Compound  System  Method  Remark  C···C distance in the TS, breaking bond [Å]  ν<sub>imag</sub> of the transition state (magnitude, slab frozen) [1/cm]  net adsorbate charge at the transition state from Bader analysis [e]  Zero-point energy correction to the forward activation energy [eV]
decomposition of *CCHCHC to *CHCHC and *C on O-modified Ru(0001) (O adatom coverage 9.8 nm⁻²)  in-plane cell area 1.02 nm²  rev-vdW-DF2  the barrier may be too high, as the path starts above the reactants' lowest state  2.13  382  -0.83  -0.06